Calculated properties

O3* → O2* + O* on Ir(111) with 9.7 × 10¹⁴ O atoms/cm² present beforehand, lateral cell area: 1.03 nm² by harmonic transition-state theory on r²SCAN+rVV10//rev-vdW-DF2 (remark: the same calculation in rev-vdW-DF2 missed its lab check on clean surfaces' barriers; the layer rearranges into a higher form than its reference, and a lower one may exist; it may split as it lands; the search may have missed a lower arrangement of the layer; the barrier may be too low, as DFT didn't follow the whole path) -> log10(k_f/s⁻¹) at 200 °C 12.0, log10(k_f/s⁻¹) at 300 °C 12.1, log10(k_f/s⁻¹) at 400 °C 12.3
alpha-Al2O3 in R-3c, Ge on Al's site next to a vacancy of Al, charge 0, spin 1, about C1 symmetry, nucleus: O with 4 Al at 1.86 to 2.04 Å, 2.3 Å from the atom with the most spin, mean of 2 alike by r²SCAN on HSE06 geometries (remark: the ground state is unsure) -> ¹⁷O C_Q 3.16 MHz, local spin population from Voronoi analysis 0.135 electrons
alpha-Si3N4, manganese interstitial defect, chemical potentials referenced to the elemental phases by HSE06 hybrid DFT (remark: a lower state may be missing; a hybrid suits this metal reservoir poorly; not checked against measurements) -> midgap formation energy 2.15 eV, lowest-formation-energy charge state at midgap 2 e, formation energy at the VBM for charge state +2 -3.98 eV, formation energy at the VBM for charge state +1 -0.59 eV, formation energy at the VBM for charge state 0 4.15 eV, formation energy at the VBM for charge state -1 9.29 eV
indium gallium oxide (amorphous, 3 In per 1 Ga), In atom (bonded to 6 O; 2.78 Å from the defect) at interstitial H (charge -1; as a hydroxyl; nearest metals In at 2.6 Å, In at 2.7 Å, In at 2.8 Å, In at 2.9 Å and In at 3.1 Å) by r2SCAN meta-GGA (remark: not checked against measurements; a learned potential made the glass; it may ionize in a larger cell; metals trap two of the electrons, and in HSE06 such forms are almost never as stable as charge +1; without the cell's charged background, about 0.2 eV higher per unit of positive charge; with the core hole its sign may differ) -> initial-state In 1s core-level binding energy shift relative to the In average in the defect-free film 0.22 eV, In 1s binding energy shift in the initial-state approximation, relative to the same atom without the defect 0.15 eV
methylated silica glass (SiCOH) with three Si atoms per methyl group (simulation cell Si30C10O55H30), reaction Si-O + HCl → Si-Cl + H-O of one molecule with one Si-O bond, one representative site, d(Si–O) = 1.62 Å, ∠Si–O–Si = 132°, attacked Si bound to 4 O, leaving O to 2 Si by PBE0-D3(BJ) on r²SCAN+rVV10 geometries (remark: not checked against measurements; the glass is a bond-switching model) -> initial-state energy (molecule next to the bond) referenced to the free gas and the bare glass -0.35 eV
gaseous GaH3(PH3)⁻, doublet, rearranged, anion of: trihydrido(phosphine)gallium by ωB97X-D3(BJ) -> ZPE 1.111 eV, lowest harmonic wavenumber ν̃_min 34 cm⁻¹, highest harmonic vibrational frequency 2434 cm⁻¹
bare TiN(100), reaction [C4H10O3Si]H* + Ru(EtCp)2 → [C4H10O3Si]Ru(EtCp)* + EtCpH (Ru(EtCp)2 = bis(ethylcyclopentadienyl)ruthenium) at a full inhibitor layer of butyltrihydroxysilane (bound by Si(nBu)(OH)3 → SiC4H11O3* + ½ H2; 5.6 per nm²), less one molecule per cell,, 1.78 nm² cell, gas at 10 Pa by transition-state theory on optB88-vdW//r²SCAN+rVV10 (remark: not checked against measurements; from a constrained structure, not a true saddle; the final products' energy is unknown; with estimated vibrations) -> log10 of net reaction events per site per second at 150 °C, disregarding competing reactions -62.3, log10 of net reaction events per site per second at 250 °C, disregarding competing reactions -50.6, log10 of net reaction events per site per second at 350 °C, disregarding competing reactions -42.6
amorphous InGaZnO4 of low density (5.24 g/cm³), Ga atom (bonded to 4 O at 1.80 to 1.93 Å), defect-free, quenched sample 4 by r²SCAN with semicore states (remark: such values missed their lab check; a learned potential made the glass) -> ⁷¹Ga quadrupolar coupling constant C_Q 27.0 MHz
gas-phase reaction [GaH2(NMe2)]2 → 2 GaH2(NMe2) by r²SCAN-D4//PBE0-D3(BJ) (remark: not checked against measurements) -> dissociation enthalpy (T = 298 K) 184.9 kJ mol⁻¹
Al(CH3)F on Mo(321) by rev-vdW-DF2 -> net QTAIM charge on the adsorbate 0.02 e, work function shift on adsorption at 1 adsorbate per 1.11 nm² 0.17 eV, highest harmonic vibrational frequency of the adsorbate 2988 cm⁻¹
CF2O on Rh(111) by detailed balance with unit sticking on optB88-vdW//rev-vdW-DF2 (remark: the same calculation in rev-vdW-DF2 missed its lab check on binding energies) -> base-10 logarithm of the desorption rate constant in s⁻¹ at 200 °C 11.0, base-10 logarithm of the desorption rate constant in s⁻¹ at 300 °C 12.1, base-10 logarithm of the desorption rate constant in s⁻¹ at 400 °C 12.8
clean m-HfO2(001), surface Hf atom (bonded to 6 O; 0.8 Å below the adsorbate-free surface's top heavy atom) beside intact adsorbed acetic acid, coverage 0.95 × 10¹⁴ cm⁻² by r²SCAN on r²SCAN+rVV10 geometries (remark: the surface is metastable, as it has a lower form; at best metastable, as a reacted form is lower; a bond of the surface opens) -> Q_Bader of Hf (ground state) 2.65 e, Q_Bader of Hf (final state, incl. core-hole charge) 2.79 e
a Si dangling bond (backed by two Si and one O) near the interface of SiO2 on Si0.75Ge0.25(001) strained to Si, 0.8 Å into the Si0.75Ge0.25 from interface 2 by r2SCAN meta-GGA (remark: one site in one model; shallow levels aren't counted) -> stable defect charge at E_F − E_V = 0, with E_V that of Si0.75Ge0.25 1 e, stable charge q at the Si0.75Ge0.25 conduction-band edge Fermi level position 0.00 e
baddeleyite (ZrO2), molybdenum-on-zirconium substitution, μ_tot(q = +2) = 0 μB, μ_tot(q = +1) = 1 μB by DD-r²SCAN (remark: the host also self-traps holes; such values missed their lab check) -> PL band width W(0 K) for hole capture by the +1 state 0.53 eV
gas-phase dissociative ionization e⁻ + SiEtF2 → SiF2 + C2H5⁺ + 2 e⁻ by r²SCAN-D4//ωB97X-D3(BJ) (remark: not checked against measurements) -> thermochemical reaction threshold ΔE(0 K) 10.03 eV
dissociation of adsorbed WOF2 into WF2* and O* on Si-terminated t-WSi2(112) (tetragonal) by optB88-vdW//rev-vdW-DF2 (remark: this method puts whole depositions too far uphill; the surface itself rearranges) -> reaction energy with each species adsorbed separately -0.22 eV
amorphous In-Ga-Zn oxide (In:Ga:Zn = 5:1:3), mean spectrum of 8 random O atoms, defect-free, quenched sample 1, 1 eV broadening, energy scale calibrated to ZnO's measured peak by LAK with a full core hole on r²SCAN geometries (remark: not checked against measurements; a learned potential made the glass) -> X-ray absorption cross section at the single peak of the oxygen K edge 0.97 Mb
single oxygen vacancy with an added NH unit near the amorphous HfO2/amorphous InGa3Zn2O8 heterointerface, distance from interface 1 into the amorphous HfO2: 0.2 Å by HSE06 hybrid DFT (remark: one site in one model) -> total spin magnetization in charge state 0 0.00 Bohr magnetons
gaseous SbCl2(SH)⁺, doublet, cation of: dichloro(sulfanyl)antimony by ωB97X-D3(BJ) -> ZPE 0.324 eV, lowest harmonic wavenumber ν̃_min 116 cm⁻¹, highest harmonic vibrational frequency 2703 cm⁻¹
the gas-phase dissociation ScCl2(NHMe)⁺ → ScCl2 + NHMe⁺ (rearranged) by ωB97M-V//ωB97X-D3(BJ) (remark: not checked against measurements; unsure, as CCSD(T) disagrees) -> energy of dissociation at 0 K 1.29 eV
gas-phase DEA channel Ag(OH) + e⁻ → Ag⁻ + OH by PBE0-D3(BJ)//ωB97X-D3(BJ) (remark: not checked against measurements) -> thermochemical reaction threshold ΔE(0 K) 1.07 eV
the gas-phase dissociation Al(nPr)Cl⁺ → Al(nPr) + Cl⁺ by ωB97M-V//ωB97X-D3(BJ) (remark: not checked against measurements) -> energy of dissociation at 0 K 10.16 eV
F adatom on Si-terminated Mo5Si3(110) by rev-vdW-DF2 (remark: this method missed its lab check) -> adsorption energy E_ads (negative = bound) -5.05 eV, E_f (vs. HF(g), H2(g)) -1.15 eV
otherwise H-covered Si(110), band of the scissor of BH2 bonded to Si (one mode per cell) at the reacting site after the step BH3(g) → BH2* + H* (at two bonded surface atoms (bare Si and bare Si)), 1.3 nm² cell by rev-vdW-DF2 (remark: not checked against measurements; the product may have lower forms) -> infrared intensity I_⊥ (per cell, field perpendicular to the surface plane) 9.8 km/mol